Calculated properties

1. orthorhombic GePt₂Si (space group Pmn2₁): PET-OMAD-S (machine-learned potential) wavenumber of the lowest-lying optical phonon at the Brillouin zone centre (negative if imaginary) 30.74 1/cm
2. α-ClCs (space group Pm3̄m), oxygen atom occupying a chlorine lattice site (OCl), substituted fraction x = 1/16: GGA-PBE (remark: doubtful) highest spin moment of any atom 0.743 μB
3. 4H-Ag(0001) surface, film thickness 7.2 Å: GGA-PBE workfunction 4.45 eV [experiment: Ag (phase not stated): work function 4.43 eV (approximate, surface-state dependent, photoelectric effect)]
4. hexagonal AlB₂(112̄0) surface (space group P6/mmm), film thickness 9.0 Å: rSCAN theoretical Eg 0.00 eV
5. MnO, (110)-oriented film, thickness t ≈ 9 Å: GGA-PBE (remark: not the ground state) DOS within ~0.2 eV of EF 0.573 states/eV per atom, spin polarisation in the vicinity of the Fermi level 19.29 %, highest spin moment of any atom 4.357 μB
6. orthorhombic AlInN₄Sc₂ (space group Pmm2): GGA-PBE (remark: doubtful: it includes the strain energy of another functional's geometry) formation energy per atom -1.25 eV/atom
7. BaRuNiAs2 (space group I-4m2), neutral Ba vacancy, 25-atom cell: rev-vdW-DF2 DOS within ~0.4 eV of EF 0.698 states/eV per atom
8. Ti2Si3C5 (space group R3m), neutral C vacancy (site 4 of 5), 40-atom cell, from the pure elements: GGA-PBEsol formation energy 1.44 eV
9. rhombohedral C₂HfSi (space group R3m), bismuth atom occupying a hafnium lattice site (BiHf), 1 in every 7, with +2.25% equibiaxial strain parallel to (0001) in the ordered crystal's frame: r2SCAN meta-GGA highest spin moment of any atom 0.071 μB
10. monoclinic La₃Nb₂O₁₆Ta₂Y (space group C2): HSE06 hybrid DFT theoretical Eg 5.34 eV
11. orthorhombic O₅Ta₂(010) surface (space group Pmmn), film thickness 19.5 Å: revPBE (remark: doubtful: it includes the strain energy of another functional's geometry) E_surf 0.39 J/m2
12. lautite (AsCuS), (010) face, film thickness 7.7 Å: GGA-PBE workfunction 4.99 eV
13. triclinic Al₃As₄In₂Sb (space group P1), neutral antimony antisite on the aluminum site (SbAl) (site 1 of 3), 30-atom supercell: HSE06@PBE (remark: doubtful) theoretical E_LUMO − E_HOMO 0.650 eV
14. Sb₂SnZn, (001)-oriented film, thickness t ≈ 14 Å: GGA-PBEsol DOS within ~0.2 eV of EF 0.366 states/eV per atom
15. monoclinic Mo₃S₃Se₇W₂ (space group Cm), arsenic atom occupying a sulfur lattice site (AsS) (site 3 of 3), substituted fraction x = 1/6: optB88-vdW theoretical largest spacing between adjacent energy levels near the Fermi level 0.733 eV, theoretical E_LUMO − E_HOMO 0.000 eV
16. AuTlI4 (space group P21/c), sheet, 1 layer: HSE06@PBE theoretical Eg 1.37 eV